We ran r²SCAN+rVV10 on NaAlS₂ (I4/mcm) and found that its volume per atom is 19.6 Å³ per atom. We ran DFT-r2SCAN on Tc₂BH (P6₃/mmc) and found that its volume per atom is 9.2 Å³ per atom. When RaAl₆Ge₂ (I4/mmm) is calculated with DFT-r2SCAN, the volume per atom is 20.9 Å³ per atom. When BaCeAg₂O₄ (C2/m) is calculated with DFT-r2SCAN, the volume per atom is 19.9 Å³ per atom. When SrOs₂Si₂ (I4/mmm) is calculated with DFT-PBE, the volume per atom is 18.4 Å³ per atom. We ran DFT-r2SCAN on SrHg₂F₄ (R3̄m) and found that its volume per atom is 18.7 Å³ per atom. We ran r²SCAN+rVV10 on NaOsCl₆ (R3̄) and found that its volume per atom is 24.2 Å³ per atom. We ran DFT-r2SCAN on NaEuPt6B2 (P6/mmm) and found that its volume per atom is 15.4 Å³ per atom. When Th₂HfGe₂ (P4/mbm) is calculated with DFT-r2SCAN, the volume per atom is 24.3 Å³ per atom. When LiIr₂Ge (Fm3̄m) is calculated with DFT-r2SCAN, the volume per atom is 12.8 Å³ per atom. When Cs2AuOH (P21/m) is calculated with r²SCAN+rVV10, the volume per atom is 28.7 Å³ per atom. When trifluoramine oxide (Pnma) is calculated with r²SCAN+D4, the volume per atom is 13.4 Å³ per atom.